We ran r2SCAN on La3Cu2Ga9 (space group Immm) and found that its real permittivity ε′ at 633 nm is -1.9 and its optical dielectric constant (imaginary part, 633 nm) is 28.
We ran r2SCAN on Hf6NiAs2 (space group P-62m) and found that its real permittivity ε′ at 633 nm is -1.6 and its optical dielectric constant (imaginary part, 633 nm) is 24.
When Ca2Ir2Ge (space group C2/c) is calculated with r2SCAN, the real permittivity ε′ at 633 nm is 6.7 and the optical dielectric constant (imaginary part, 633 nm) is 13.
We ran r2SCAN on Ca2Cu4AgGa3 (space group P-4m2) and found that its real permittivity ε′ at 633 nm is -15 and its optical dielectric constant (imaginary part, 633 nm) is 8.9.
When ZnInAl (space group P21/m) is calculated with r2SCAN, the real permittivity ε′ at 633 nm is -33 and the optical dielectric constant (imaginary part, 633 nm) is 36.
We ran r2SCAN on HfPdGa (space group P-62c) and found that its real permittivity ε′ at 633 nm is 5.1 and its optical dielectric constant (imaginary part, 633 nm) is 26.
When Ca2Rh12Si7 (space group P-6) is calculated with r2SCAN, the real permittivity ε′ at 633 nm is -1.1 and the optical dielectric constant (imaginary part, 633 nm) is 23.
We ran r2SCAN on BaSrAuGe3 (space group Fmmm) and found that its real permittivity ε′ at 633 nm is 7.0 and its optical dielectric constant (imaginary part, 633 nm) is 20.
We ran r2SCAN on Sc2Pd3Ga (space group P-3m1) and found that its real permittivity ε′ at 633 nm is -5.4 and its optical dielectric constant (imaginary part, 633 nm) is 6.6.
We ran r2SCAN on MgPdGa2 (space group Cmcm) and found that its real permittivity ε′ at 633 nm is -10 and its optical dielectric constant (imaginary part, 633 nm) is 14.
When ScZrAl2 (space group Cmmm) is calculated with r2SCAN, the real permittivity ε′ at 633 nm is -1.3 and the optical dielectric constant (imaginary part, 633 nm) is 19.
We ran r2SCAN on Sc5Cu2Al4 (space group Pbam) and found that its real permittivity ε′ at 633 nm is -0.58 and its optical dielectric constant (imaginary part, 633 nm) is 22.
When NaLiBaSn (space group F-43m) is calculated with r2SCAN, the real permittivity ε′ at 633 nm is 6.9 and the optical dielectric constant (imaginary part, 633 nm) is 12.
When TlAgSbBr6 (space group P-31c) is calculated with r2SCAN+rVV10, the real permittivity ε′ at 633 nm is 5.0 and the optical dielectric constant (imaginary part, 633 nm) is 0.84.
We ran r2SCAN on Mg4RhAg2 (space group R-3m) and found that its real permittivity ε′ at 633 nm is -12 and its optical dielectric constant (imaginary part, 633 nm) is 18.
When Mg2Au2Al3 (space group C2/m) is calculated with r2SCAN, the real permittivity ε′ at 633 nm is -9.6 and the optical dielectric constant (imaginary part, 633 nm) is 24.
When MgZrIr4Zn2 (space group P4/mmm) is calculated with r2SCAN, the real permittivity ε′ at 633 nm is 7.4 and the optical dielectric constant (imaginary part, 633 nm) is 18.
When ZrMn6Ge6 (space group P6/mmm) is calculated with r2SCAN, the real permittivity ε′ at 633 nm is 2.6 and the optical dielectric constant (imaginary part, 633 nm) is 23.
When Zr2Ir3Ga (space group P63/mmc) is calculated with r2SCAN, the real permittivity ε′ at 633 nm is -1.4 and the optical dielectric constant (imaginary part, 633 nm) is 24.
When LaAu2Zn4 (space group P42/mnm) is calculated with r2SCAN, the real permittivity ε′ at 633 nm is -8.3 and the optical dielectric constant (imaginary part, 633 nm) is 23.
We ran r2SCAN+U on EuMoF6 (space group R-3) and found that its real permittivity ε′ at 633 nm is 2.1 and its optical dielectric constant (imaginary part, 633 nm) is 0.00.
We ran r2SCAN on ScNiAl5 (space group P4/mmm) and found that its real permittivity ε′ at 633 nm is 9.4 and its optical dielectric constant (imaginary part, 633 nm) is 29.
When Y2Ru4IrB4 (space group Fmmm) is calculated with r2SCAN, the real permittivity ε′ at 633 nm is 1.0 and the optical dielectric constant (imaginary part, 633 nm) is 13.
When La2PtCu3Al4 (space group P-4m2) is calculated with r2SCAN, the real permittivity ε′ at 633 nm is -4.4 and the optical dielectric constant (imaginary part, 633 nm) is 13.